DyPt4In in F-43m, no. 216 by r2SCAN → dysprosium 5d density of states at the Fermi energy per eV per dysprosium atom 0.32, platinum 5d density of states at the Fermi energy per eV per platinum atom 0.46, indium 5s density of states at the Fermi energy per eV per indium atom 0.057, indium 5p density of states at the Fermi energy per eV per indium atom 0.62